Calculated properties

Zr2TaRu6In3 in Cmmm | HSE12s | calculated band gap: 0.0 eV
CaCo2SiSb in I4mm | HISS | calculated band gap: 0.0 eV
InGeS in P4/nmm | HSEsol | calculated band gap: 0.0 eV
Cd4ZnS4Se in R3m | HISS+SOC | calculated band gap: 2.4 eV
ordered Ge0.5Si0.5C in P-6m2, +1% uniaxial strain parallel to [11-20] | M11 | calculated band gap: 6.4 eV
Ni2PbO4 in Fd-3m | PBEsol+DMFT | calculated band gap: 0.9 eV
ZrRuIrSi2 in I-4m2 | HSE06 | calculated band gap: 0.0 eV
GaVO4 (gallium vanadate) in C2/m, with the lattice vectors of AlVO4 | WC | calculated band gap: 2.3 eV
Sr2OIBr in Ima2 | HSE06 | calculated band gap: 4.7 eV
Zr4Rh4As3P in P-43m | HSE06 | calculated band gap: 1.7 eV
KCaBN2 in I-4m2 | HSE06 | calculated band gap: 2.5 eV
HgZnSSe in Pmm2 | evGW0@r2SCAN | calculated band gap: 0.9 eV
MgSnO3 in Imma | HSE06 | calculated band gap: 3.1 eV [experiment: MgSnO3 (phase not stated): optical gap = 3.38 eV (film, direct allowed, spray-deposited from 1:1 Mg:Sn solution, annealed at 500 C, Tauc plot)]
Rb2LiIrCl6 in I4/m | HSE06 (remark: doubtful) | calculated band gap: 3.0 eV
Ga3AlSbAs3 in Amm2 | LDA | calculated band gap: 0.0 eV
Zn5S3Te2 in C2 | HSE06 | calculated band gap: 2.6 eV